Within HSE, the (100) face of ordered Sr0.5Ca0.5Te2 (P4/nbm) (6.8 Å film) is found to have an ionization potential of 5.77 eV. Within r²SCAN+D3(BJ)+SOC, the (11-20) face of ordered ScP0.5As0.5 (R-3m) (3.8 Å film) is found to have an ionization potential of 4.91 eV.